Calculations on Sn4Pd2CaSr in No. 38 with r2SCAN meta-GGA yield a mean Bader basin volume V_Bader of Sr of 19.3 Å³, a mean Bader basin volume V_Bader of Ca of 15.2 Å³, a mean Bader basin volume V_Bader of Pd of 23.4 Å³ and a mean Bader basin volume V_Bader of Sn of 28.2 Å³. Calculations on Ti3PdAl2 in Cmmm with r2SCAN meta-GGA yield a mean Bader basin volume V_Bader of Ti of 12.2 Å³, a mean Bader basin volume V_Bader of Pd of 25.3 Å³ and a mean Bader basin volume V_Bader of Al of 16.9 Å³. Calculations on Yb2SI2 in No. 166 with r²SCAN+rVV10 yield a mean Bader basin volume V_Bader of Yb of 16.6 Å³, a mean Bader basin volume V_Bader of S of 29.6 Å³ and a mean Bader basin volume V_Bader of I of 45.1 Å³. With r²SCAN+rVV10, we obtain for CuCa2Si in No. 160 a mean Bader basin volume V_Bader of Ca of 27.6 Å³, a mean Bader basin volume V_Bader of Cu of 22.1 Å³ and a mean Bader basin volume V_Bader of Si of 30.5 Å³. Calculations on Ba2Pd3ZnGe4 in P-4m2 with r2SCAN meta-GGA yield a mean Bader basin volume V_Bader of Ba of 24.6 Å³, a mean Bader basin volume V_Bader of Pd of 21.6 Å³, a mean Bader basin volume V_Bader of Zn of 16.4 Å³ and a mean Bader basin volume V_Bader of Ge of 20.3 Å³. With r2SCAN meta-GGA, we obtain for SnRu4Sc3 in No. 166 a mean Bader basin volume V_Bader of Sc of 9.9 Å³, a mean Bader basin volume V_Bader of Ru of 21.0 Å³ and a mean Bader basin volume V_Bader of Sn of 16.7 Å³. With r2SCAN meta-GGA, we obtain for Sn4InCa in No. 65 a mean Bader basin volume V_Bader of Ca of 15.5 Å³, a mean Bader basin volume V_Bader of In of 28.9 Å³ and a mean Bader basin volume V_Bader of Sn of 29.9 Å³. With r²SCAN+rVV10, we obtain for molybdenum ditelluride in No. 64 a mean Bader basin volume V_Bader of Mo of 16.1 Å³ and a mean Bader basin volume V_Bader of Te of 31.4 Å³.